DFT results

Q: What does one-shot HSE06 on r2SCAN+rVV10 orbitals and geometries give for a slab model of the monoclinic ZrO2 (110) surface (P21/c, free-standing, 8 cation layers) (uncovered surfaces) (remark: not checked against measurements; the k-mesh can miss a band edge)?
A: The ionisation energy (mean of both faces) is 6.79 eV, the electron affinity (mean of both faces) is 1.46 eV and the calculated band gap (counting any surface states) is 5.3 eV.

Task: estimate the r2SCAN+rVV10 result for a slab model of the monoclinic HfO2 (111) surface (P21/c, free-standing, 5 cation layers) (added O coverage of 1 per 49 Å² on each face, bound as peroxide) (remark: the same calculation in HSE06 missed its lab check; the k-mesh can miss a band edge).
Answer: ionisation energy (from the bulk band edge, mean of both faces) 7.59 eV

Q: What does r2SCAN+rVV10 give for an unsupported (001) nanosheet comprising 3 cationic layers of orthorhombic Pca21-Hf0.5Zr0.5O2 (c as the polar axis, Hf and Zr alternating plane by plane, 26 Å² slab cell with 1 × (F replacing O on its negative face plus F⁻ added on its positive face)) (remark: not checked against measurements; the k-mesh can miss a band edge)?
A: The ionisation energy (polarization's positive face) is 6.04 eV, the ionisation energy (polarization's negative face) is 7.38 eV, the electron affinity (polarization's positive face) is 2.51 eV, the electron affinity (polarization's negative face) is 3.84 eV and the calculated band gap (counting any surface states) is 3.5 eV.